{"compound": "supported Mo cluster of 3 atoms on α-SiO₂(101) (cristobalite) with 4.9 single SiOH/nm²", "system": "lowest form found, unreacted with the surface", "method": "rev-vdW-DF2", "remark": "the same calculation in r2SCAN+rVV10 missed its lab check; rests on an intact structure that is metastable against reacting with the surface; the flat form isn't level", "binding energy per atom relative to isolated adatoms (positive = bound) [eV]": 2.58, "energy per atom relative to the bulk metal [eV]": 3.84, "binding energy per atom relative to free atoms (positive = bound) [eV]": 2.92}
{"compound": "a 6-atom Ag cluster on bare Si(100), with buckled dimers (p(2×2))", "system": "lowest form found, unreacted with the surface", "method": "HSE06+D3(BJ)//r2SCAN+rVV10", "remark": "the same calculation in r2SCAN+rVV10 missed its lab check; may include a change of the surface itself; the program warned about an electronic state", "binding energy per atom relative to isolated adatoms (positive = bound) [eV]": 0.24}
{"compound": "cluster of 2 W atoms on TiN(111) where the next N layer is replaced in full by F", "system": "lowest form found, unreacted with the surface", "method": "RPBE", "remark": "the same calculation in r2SCAN+rVV10 missed its lab check; rests on an intact structure that is metastable against reacting with the surface; a cluster changed between flat and heaped in this method; an idealized termination; the flat form isn't level", "binding energy per atom relative to isolated adatoms (positive = bound) [eV]": 2.21, "detachment energy of one atom to an isolated adatom [eV]": 4.41, "energy per atom relative to the bulk metal [eV]": 5.42, "binding energy per atom relative to free atoms (positive = bound) [eV]": 2.24}